First-principles data

## gas-phase DEA channel Sn(SiH3)2 + e⁻ → Sn(SiH3)⁻ + SiH3
r2SCAN-D4//ωB97X-D3(BJ) results
remark: not checked against measurements
0 K thermochemical limit for the reaction: 0.37 eV

## a-Si3N4 with an areal density of 4.3 per nm² for NH2 and 4.3 per nm² for NH, reaction N-H* + Hf(NMe2)4 → N-Hf(NMe2)3* + HNMe2 (Hf(NMe2)4 = tetrakis(dimethylamido)hafnium) at a full inhibitor layer of butyltrihydroxysilane (bound by Si(nBu)(OH)3 + NH2* → SiC4H11O3* + NH3; 3.4 per nm²), less one molecule per cell,, simulation cell cross-section 1.16 nm²
ωB97M-V//r2SCAN+rVV10 results
remark: not checked against measurements; its edge-sharing tetrahedra may be unusually reactive; one patch of a glass that a learned potential made; the reference layer relaxed to a lower form; the slab has a lower form
ΔEr for forming the adsorbed products from the non-interacting reactants: -0.54 eV

## bare Mo(110), diethyl sulfide adsorbed, 1.12 nm² cell
transition-state theory on rev-vdW-DF2//r2SCAN+rVV10 results
remark: this method missed its lab check on desorption
Arrhenius parameter Ea of molecular desorption at 250 °C: 2.05 eV
150 °C rate constant for desorption as the intact molecule, as log10(k/s⁻¹): -7.2
250 °C rate constant for desorption as the intact molecule, as log10(k/s⁻¹): -2.5
350 °C rate constant for desorption as the intact molecule, as log10(k/s⁻¹): 0.7
450 °C rate constant for desorption as the intact molecule, as log10(k/s⁻¹): 2.9

## the reaction Ir(EtCp)(chd)* → Ir(cyclo[CH2CHCHCHCHCH])(EtCp)* + H* on Ir(211), chd: 1,3-cyclohexadiene
harmonic transition-state theory on RPBE//rev-vdW-DF2 results
remark: DFT didn't follow the whole path
log10 of the forward rate coefficient in s⁻¹ at 200 °C: 11.5
log10 of the forward rate coefficient in s⁻¹ at 300 °C: 11.7
log10 of the forward rate coefficient in s⁻¹ at 400 °C: 11.8
log10 of the reverse rate constant in s⁻¹ at 300 °C, per site at unit coverages: 0.3
log10 of the reaction probability per gas-surface collision at 300 °C: 0.0

## H2S adsorbed on bare Re(0001), coverage 0.95 per nm², intact
r2SCAN+rVV10 results
remark: at best metastable, as a reacted form is lower in r2SCAN+rVV10
shortest bond from adsorbate S to surface Re: 2.39 angstrom
largest change in d(S–H) from the free to the adsorbed molecule: 0.024 angstrom

## reaction intermediate for cleavage of the In–O bond in In(OH)2(H2O)-OIn(OH)2(H2O) (In2O3 cluster model) by HBr in aqueous solution, 3 further explicit waters, etchant at 1 mol/L, its parts already together, a path on which the metal first binds the new group; at this point: with the bond whole and a new group other than water on the metal
ωB97M-V/SMD//B3LYP-D4 results
remark: a structure keeps a stray imaginary mode
WBI of the In–O bond to the leaving group: 0.34
intrinsic atomic orbital partial charge on the central indium atom: 1.40 e
IAO atomic charge on the departing O atom: -0.90 e
In-Br Wiberg bond order (new bond): 0.65

## Ba-Ir-In compound BaIrIn2 (No. 63), at the r2SCAN equilibrium geometry, lattice constants ordered a < c < b
DFT-r2SCAN results
resistivity–mean free path product for transport along a, constant-λ approximation: 16.7 ×10⁻¹⁶ Ω m²
product of bulk resistivity and electron mean free path for current along b, with constant mean free path: 35.6 ×10⁻¹⁶ Ω m²
resistivity–mean free path product for transport along c, constant-λ approximation: 18.3 ×10⁻¹⁶ Ω m²
product of bulk resistivity and electron mean free path ρ0λ (constant λ, conductivity averaged over directions): 21.0 ×10⁻¹⁶ Ω m²

## m-HfO2, Nb_Hf–v_O pair, O sublattice position coordinated by 3 Hf atoms, mean separation 2.08 Å, total spin magnetization 1 μB (charge state +2), 0 μB (charge state +1)
DFT-HSE06 results
remark: a lower electronic state was found; such barriers missed their lab check, and real ones can be far lower
classical barrier for electron capture at charge state +2 (configuration-coordinate diagram): 0.38 eV
Marcus barrier for conduction-band electron capture by the +2 charge state: 0.34 eV

## initially clean asymmetric-dimer Si(100)-p(2×2) with H added to a coverage of 3.4 × 10¹⁴ atoms/cm², recoil ejection of SiH from the surface, SiH recoiling as a unit along the outward normal, bound to the surface by 3 Si–Si bonds, its Si initially 1.39 Å below the uppermost atom, 1.18 nm² supercell at 0 K
DFT-r2SCAN results
remark: Bader's method divides the host's own bonds unreliably
pre-recoil Bader charge QB of the Si that receives the kick: 0.71 e
avg. Bader charge (bonded Si neighbors, pre-kick): 0.19 e

## reaction Ir(C2H4)2Cp(g) + 2 Al(CH3)3(g) → IrAl(s) + AlCp(g) + 7/2 C2H4(g) + 3 CH4(g)
rev-vdW-DF2 results
remark: this method missed its lab check, putting depositions too far uphill
reaction energy (electronic): -1.70 eV
ΔrG at 200 °C, pi = 1 bar for every gas: -4.22 eV
ΔrG at 300 °C, pi = 1 bar for every gas: -4.73 eV
ΔrG at 400 °C, pi = 1 bar for every gas: -5.21 eV

## dipolar dissociation (DD) channel e⁻ + GeCl2Br → Br⁻ + [GeCl2]⁺ + e⁻ (gas phase)
r2SCAN-D4//ωB97X-D3(BJ) results
remark: not checked against measurements
0 K thermochemical limit for the reaction: 8.28 eV

## IGZO (#10), gallium-site technetium, row-ordered Ga/Zn, charge state +2, S = 1, approximately Cs symmetry
DFT-HSE06 results
total gallium spin population: 0.01 electrons
total indium spin population: 0.01 electrons
total oxygen spin population: 0.49 electrons
total technetium spin population: 1.49 electrons
total zinc spin population: 0.01 electrons

## a-SiO2 (4.1 OH/nm²), reaction [C2H3O2]* + Ru(EtCp)(dmpd) → dmpd* + [C2H3O2]Ru(EtCp)* (Ru(EtCp)(dmpd) = (2,4-dimethylpentadienyl)(ethylcyclopentadienyl)ruthenium) at a full inhibitor layer of acetic acid (bound by AcOH + OH* → C2H3O2* + H2O; 3.4 per nm²), 1.45 nm² periodic slab, gas held at 10 Pa
transition-state theory on ωB97M-V//r2SCAN+rVV10 results
remark: not checked against measurements; a higher saddle may lie on the way; crowded by its periodic images; from a constrained structure, not a true saddle; one patch of a glass that a learned potential made; the slab has a lower form; with estimated vibrations
log10(k/s⁻¹) from the adsorbed state at 250 °C: -15.3

## gaseous RhCp(CNMe), name: (cyclopentadienyl)(methyl isocyanide)rhodium
ωB97M-V//ωB97X-D3(BJ) results
remark: a ground state's spin is unsure
ground-state multiplicity: 3

## hexagonal SiC (4H, P6₃mc) with 1.0×10²¹ P atoms/cm³ occupying 2.08% of the C positions, periodic neutral impurity centers of 3m symmetry, hexagonal site with a first shell of 4 Si, pristine r2SCAN lattice vectors, non-SOC calculation
TASK on r2SCAN geometries results
remark: not checked against measurements; another form is close in energy, and other methods may prefer it
Fermi energy EF above the conduction-band minimum (CBM): 0.358 eV

## (CH3)3CN adlayer on Si-terminated TaSi2(10-12), cell cross-section 2.04 nm^2
rev-vdW-DF2 results
remark: the surface itself rearranges; a forced packing, past saturation; may be far too high, as forms that rebuild the surface were set aside
WF at 4.9 per nm²: 3.56 eV
q_Bader per adsorbate (average, 4.9 nm⁻²): -1.34 e

## gas-phase dissociative ionization e⁻ + GaMe(Me-amd) → Ga(Me-amd) + CH3⁺ + 2 e⁻, Me-amd: N,N'-dimethylacetamidinato
ωB97M-V//ωB97X-D3(BJ) results
remark: not checked against measurements
0 K thermochemical limit for the reaction: 10.98 eV

## one Na atom on a free-standing octahedral (1T) HfS2 monolayer missing one S atom from its upper face
rev-vdW-DF2 on r2SCAN+rVV10 geometries results
remark: the same calculation in r2SCAN+rVV10 missed its lab check
energy at the penetration transition state, referenced to the free atom: 1.28 eV
energy of the penetration transition state referenced to the adatom on the pristine sheet: 3.55 eV

## reaction H2O + Sc(OH)2(OScF2(H2O))(H2O) → ScF2(OH)(H2O) + Sc(OH)3(H2O) in water, undissociated species, c = 1 mol/L, pure H2O as implicit solvent only
PBE0-D3(BJ)/SMD//B3LYP-D4 results
remark: checked against only a few measurements
Gibbs free energy of reaction at 25 °C: 39.1 kJ/mol

## oxygen vacancy (V_O) in amorphous indium gallium oxide with In:Ga = 1:1, 32 sampled electron trap sites, EF at the CBM
DFT-HSE06 results
remark: a learned potential made the glass; not checked against measurements
percentage of sites with q = +2 as the lowest-energy charge state: 78 %
percentage of sites with q = 0 as the lowest-energy charge state: 22 %

## B substituting for one Si atom at a depth of 4.4 Å in Si-terminated tetragonal MoSi2(112)
r2SCAN+rVV10 on rescaled rev-vdW-DF2 geometries results
remark: the same calculation in rev-vdW-DF2 missed its lab check on pure metals
substitutional incorporation energy (B source: gaseous BH3 minus 3/2 H2, Si sink: crystalline Si): 0.87 eV

## ferroelectric o-phase (Pca21) Hf0.5Zr0.5O2 (111) layer between two grounded Ru (0001) contacts, 6 cation planes thick, ordered alloy, hcp Ru strained to fit the film, abrupt single-domain model, polarization counted from cubic fluorite, with Nb in place of all the outermost cations and 1/2 O added for each outermost cation at its top interface, polarized away from the top interface, planes counted from the interface that the polarization points away from
r2SCAN+rVV10 results
remark: not checked against measurements
average atoms-in-molecules (AIM) charge per cation in cation layer 1: 2.75 e
average atoms-in-molecules (AIM) charge per cation in cation layer 2: 2.67 e
average atoms-in-molecules (AIM) charge per cation in cation layer 3: 2.67 e
average atoms-in-molecules (AIM) charge per cation in cation layer 4: 2.67 e
average atoms-in-molecules (AIM) charge per cation in cation layer 5: 2.67 e
average atoms-in-molecules (AIM) charge per cation in cation layer 6: 2.51 e

## gaseous CFI, name: fluoroiodomethylene
binary-encounter-Bethe (BEB) theory on Hartree-Fock orbitals with an ωB97M-V threshold results
remark: not checked against measurements
total electron-impact ionization cross section at the peak: 7.52 Å²
electron energy at the peak of the ionisation cross section: 68 eV

## SiI3CH3 adsorbed on the (110) facet of Mo3Si with Si as the terminating layer
optB88-vdW//rev-vdW-DF2 results
remark: the same calculation in rev-vdW-DF2 missed its lab check
adsorption energy E_ads (negative = bound): -2.18 eV
formation energy relative to CH4(g), SiH4(g), HI(g) and H2(g): -4.19 eV